Calculated properties

| compound | space group | system | theory | remark | result | experiment |
|---|---|---|---|---|---|---|
| Co_Mo defect in a free-standing 2H-MoSe2 monolayer | - | - | dielectric-dependent range-separated hybrid r²SCAN | such values missed their lab check | (0/-) defect level above the top of the valence band 1.42 eV; (0/-) defect level below the bottom of the conduction band 1.01 eV; position of the 0/-1 defect transition level relative to E_vac -4.56 eV | - |
| hafnium oxide | Pca21 | nearest-neighbor Si_{Hf}–C_{O} pair, global-minimum configuration found for each charge state | DFT-r2SCAN | not checked against measurements | (+/2-) defect level above the top of the valence band 2.77 eV; pressure coefficient of the (+1/-2) charge transition level with respect to the valence band edge 12 meV/GPa; rate of change with pressure of EC − ET for the (+1/-2) level -1 meV/GPa | - |
| interstitial Ru solute atom in hydrogenated amorphous silicon carbonitride SiCN:H (39% H) | - | average of the lowest-energy sites of the cells | HSE06 on r²SCAN geometries | not checked against measurements; the glass is a bond-switching model; charge or spin leaves the guest in some cells; an electronic state is unsure; inside a band | (3+/2+) defect level above the top of the valence band -0.84 eV | - |
| w-aluminum nitride | - | Sr_{Al} | r²SCAN with HSE06 band edges + a polaron self-interaction correction | the host's gap may be too narrow; this method missed its lab check | (0/-) defect level above the top of the valence band 1.68 eV; (0/-) defect level below the bottom of the conduction band 3.92 eV | - |
| Si2ON2 | Cmc21 | interstitial Ni | DD-RSH-CAM | a lower state may be missing; less sure for a partly filled d or f shell; the host's gap may be too wide; this method missed its lab check | (2+/+) defect level above the top of the valence band 3.29 eV; (2+/+) defect level below the bottom of the conduction band 4.82 eV; (+/-) defect level above the top of the valence band 6.10 eV; (+/-) defect level below the bottom of the conduction band 2.01 eV; (-/2-) defect level above the top of the valence band 7.24 eV; (-/2-) defect level below the bottom of the conduction band 0.87 eV | - |
| cubic strontium titanate | Pm-3m | Y_{Sr} | r²SCAN with HSE06 band edges + a hydrogenic model with r²SCAN's band mass | the host's gap is unsure; this method missed its lab check | (+/0) defect level above the top of the valence band 3.33 eV; (+/0) defect level below the bottom of the conduction band 0.00 eV | - |
| cubic calcium fluoride | - | As_{F} | r²SCAN with HSE06 band edges | an unsure finite-size correction; the host's gap may be too narrow | (4+/3+) defect level above the top of the valence band 3.29 eV; (4+/3+) defect level below the bottom of the conduction band 6.15 eV; (3+/2+) defect level above the top of the valence band 3.71 eV; (3+/2+) defect level below the bottom of the conduction band 5.74 eV | - |
| diamond cubic silicon | - | Br_{Si} | DD-RSH-CAM | - | (+/0) defect level above the top of the valence band 0.90 eV; (+/0) defect level below the bottom of the conduction band 0.19 eV | - |
| Cl on S's site in free-standing monolayer SnS (puckered) | - | - | r²SCAN+rVV10 | such values missed their lab check | (+/-) defect level above the top of the valence band 1.57 eV; (+/-) defect level below the bottom of the conduction band 0.30 eV; position of the +1/-1 defect transition level relative to E_vac -3.38 eV | - |
| alpha-quartz silica | - | Mg_{i} | r²SCAN with HSE06 band edges | a lower state may be missing; an unsure finite-size correction; the host's gap may be too narrow; the carriers probably lie mostly on the host's atoms | (2+/0) defect level above the top of the valence band 5.46 eV; (2+/0) defect level below the bottom of the conduction band 2.33 eV | - |
| cubic boron nitride | - | Na_{i} | G0W0 from r²SCAN + r²SCAN relaxation energies | the carriers may be the host's own; a lower state may be missing; the host's gap may be too narrow; not converged with the cell's size; not checked against measurements | (+/0) defect level above the top of the valence band 5.34 eV | - |
| MgO | Fm-3m | P on O's site, net spin 0 μB at charge +5 and 1 μB at charge +4 | DFT-HSE06 | it has rearranged away from the named sites; one charge is never the lowest (negative U); an unsure charge correction | (5+/4+) defect level above the top of the valence band 2.09 eV; (5+/4+) defect level below the bottom of the conduction band 4.45 eV | - |
| HZO | Cmmm | B_{i} | DFT-HSE06 | a lower state may be missing; the host's gap may be too narrow; this method missed its lab check | (3+/3-) defect level above the top of the valence band 4.62 eV; (3+/3-) defect level below the bottom of the conduction band 0.69 eV | - |
| Sn-substitutional Bi in freestanding ML 1T-SnSe2 | - | - | rev-vdW-DF2 | such values missed their lab check | (+/0) defect level above the top of the valence band 0.11 eV; (+/0) defect level below the bottom of the conduction band 0.60 eV; position of the +1/0 defect transition level relative to E_vac -6.06 eV; (0/-) defect level above the top of the valence band 0.33 eV; (0/-) defect level below the bottom of the conduction band 0.38 eV; position of the 0/-1 defect transition level relative to E_vac -5.85 eV | - |
| indium antimonide-I | - | Sn_{Sb} | r²SCAN+rVV10 with HSE06 band edges | an unsure finite-size correction; spin-orbit coupling matters here, and is left out; may be too deep; only probably shallow; this method missed its lab check | (0/-) defect level above the top of the valence band 0.07 eV; (0/-) defect level below the bottom of the conduction band 0.29 eV | - |
| GaAl7N8 | Cm | Fe_{Ga}, alloy with an ordered atomic arrangement | r²SCAN with HSE06 band edges | less sure for a partly filled d or f shell; the host's gap may be too narrow; this method missed its lab check | (+/0) defect level above the top of the valence band 0.90 eV; (+/0) defect level below the bottom of the conduction band 4.33 eV; (0/-) defect level above the top of the valence band 3.68 eV; (0/-) defect level below the bottom of the conduction band 1.55 eV | - |
| B-tantalum pentoxide | C2/c | Sn_{Ta} | DD-RSH-CAM | this method missed its lab check | (0/-) defect level above the top of the valence band 1.84 eV; (0/-) defect level below the bottom of the conduction band 3.82 eV | - |
| α-arsenic telluride | C2/m | Sn_{Te}, 4i Wyckoff site, 3 As neighbours, mean distance 2.80 Å | r²SCAN+rVV10 with HSE06 band edges | spin-orbit coupling matters here, and is left out; a charge may not be stable; this method missed its lab check | (0/-) defect level above the top of the valence band 0.32 eV; (0/-) defect level below the bottom of the conduction band 0.44 eV; (-/2-) defect level above the top of the valence band 0.47 eV; (-/2-) defect level below the bottom of the conduction band 0.29 eV | - |
| WO3 | P21/c | Ru on W's site | DFT-HSE06 | less sure for a partly filled d or f shell; a lower state may be missing; a charge may not be stable; the host's gap is unsure | (2-/3-) defect level above the top of the valence band 2.79 eV; (2-/3-) defect level below the bottom of the conduction band 0.33 eV | - |
| zinc blende aluminum arsenide | - | nearest-neighbor H_{i}–O_{As} pair, global-minimum configuration found for each charge state | DFT-r2SCAN | one charge would lose its carrier to a band; not checked against measurements | (2+/0) defect level above the top of the valence band -0.11 eV; pressure coefficient of the (+2/0) charge transition level with respect to the valence band edge -78 meV/GPa; rate of change with pressure of EC − ET for the (+2/0) level 58 meV/GPa | - |
| BiSbTe3 | P2/m | Zr on Bi's site, an ordered alloy | HSE06 + a hydrogenic model with r²SCAN's band mass | an unsure finite-size correction; spin-orbit coupling matters here, and is left out; less sure for a partly filled d or f shell; this method missed its lab check | (+/0) defect level above the top of the valence band 0.62 eV; (+/0) defect level below the bottom of the conduction band 0.00 eV | - |
| diamond-cubic Ge | Fd-3m | vacancy of Ge next to interstitial F, net spin 0 μB at charge +1 and 1 μB at charge 0 | HISS | this method missed its lab check | (+/0) defect level above the top of the valence band 0.20 eV; (+/0) defect level below the bottom of the conduction band 0.87 eV | - |
| P on S's site beside a vacancy of S in the same plane in free-standing monolayer 2H-MoS2 | - | - | dielectric-dependent range-separated hybrid r²SCAN | such values missed their lab check | (-/2-) defect level above the top of the valence band 2.95 eV; (-/2-) defect level below the bottom of the conduction band -0.20 eV; position of the -1/-2 defect transition level relative to E_vac -3.71 eV | - |
| rhombohedral YOF | R-3m | S on O's site | DD-RSH-CAM | the host's gap may be too wide | (2+/0) defect level above the top of the valence band 3.24 eV; (2+/0) defect level below the bottom of the conduction band 5.28 eV | - |
| alpha-quartz germanium dioxide | P3121 | Al_{i} | DD-RSH-CAM | a lower state may be missing; the host's gap may be too wide; this method missed its lab check | (3+/+) defect level above the top of the valence band 4.69 eV; (3+/+) defect level below the bottom of the conduction band 3.98 eV | - |
| cubic yttrium oxide | Ia-3 | Al_{Y}, global-minimum configuration found for each charge state | DD-r²SCAN | not checked against measurements | (+/0) defect level above the top of the valence band 1.62 eV; pressure coefficient of the (+1/0) charge transition level with respect to the valence band edge -10 meV/GPa; rate of change with pressure of EC − ET for the (+1/0) level 39 meV/GPa | - |
| 4H-SiC | P63mc | interstitial F next to interstitial O, in its lowest form at each charge | DD-r²SCAN | not checked against measurements | (+/-) defect level above the top of the valence band 1.18 eV; pressure coefficient of the (+1/-1) charge transition level with respect to the valence band edge 0 meV/GPa; rate of change with pressure of EC − ET for the (+1/-1) level 3 meV/GPa | - |
| S-substitutional H in freestanding ML 1T-ZrS2 | - | - | dielectric-dependent range-separated hybrid r²SCAN | a shallow level, mostly set by the cell's size; depends on the cell's size; such values missed their lab check | (+/0) defect level above the top of the valence band 2.21 eV; (+/0) defect level below the bottom of the conduction band 0.65 eV; position of the +1/0 defect transition level relative to E_vac -5.30 eV | - |
| hafnium atom replacing tungsten next to a missing selenium atom in a free-standing 2H-WSe2 monolayer | - | - | r²SCAN+rVV10 | such values missed their lab check | (-/2-) defect level above the top of the valence band 1.44 eV; (-/2-) defect level below the bottom of the conduction band 0.26 eV; position of the -1/-2 defect transition level relative to E_vac -3.90 eV | - |
| isolated Al adatom on an unsupported InSe monolayer | - | - | rev-vdW-DF2 | depends on the cell's size; the same atoms are lower as another defect; such values missed their lab check | (0/-) defect level above the top of the valence band 2.12 eV; (0/-) defect level below the bottom of the conduction band -0.65 eV; position of the 0/-1 defect transition level relative to E_vac -4.04 eV | - |
| zinc blende gallium arsenide | - | Cu_{Ga} | DFT-HSE06 | spin-orbit coupling matters here, and is left out; may be too deep; less sure for a partly filled d or f shell; this method missed its lab check | (0/-) defect level above the top of the valence band 0.21 eV; (0/-) defect level below the bottom of the conduction band 1.15 eV; (-/2-) defect level above the top of the valence band 0.62 eV; (-/2-) defect level below the bottom of the conduction band 0.74 eV | GaAs (F-43m): defect level above the valence band = 0.14 eV (for Cu, acceptor, one of five levels), defect level above the valence band = 0.45 eV (for Cu, acceptor, Cu-related, site assignment disputed), defect level above the valence band = 0.156 eV (for Cu, acceptor, Cu on Ga site, charge transition -/2- tentatively assigned), defect level above the valence band = 0.15 eV (for Cu, double acceptor, first ionization) |
| PZT 50/50 | R3m | Al_{Ti} | r²SCAN with HSE06 band edges + a polaron self-interaction correction | the host's gap is unsure; this method missed its lab check | (0/-) defect level above the top of the valence band 0.24 eV; (0/-) defect level below the bottom of the conduction band 3.64 eV | - |